Simulation summary

[LAK on r2SCAN geometries] InGaZnO4 (amorphous, low density, 4.75 g/cm³), Zn atom (bonded to 4 O at 1.96 to 2.10 Å), defect-free, quenched sample 2 (remark: such values missed their lab check; a learned potential made the glass): ⁶⁷Zn C_Q = -18.3 MHz